amorphous SiO₂ with 4.1 OH/nm², reaction O-[C5H13O2Si]* + MoOCl4 → O-MoOCl3* + [C5H13O2Si]Cl at a full inhibitor layer of trimethoxy(propyl)silane (bound by Si(nPr)(OMe)3 + H* → SiC5H13O2* + CH4O; 2.8 per nm²), surface cell area 1.45 nm² / r2SCAN+rVV10 (remark: one patch of a glass that a learned potential made; the slab has a lower form) / reacting Si-Cl distance at the transition state 2.33 angstrom / reacting Mo-O distance at the transition state 2.01 angstrom / reacting Si-O distance at the transition state 2.30 angstrom / reacting Mo-Cl distance at the transition state 2.60 angstrom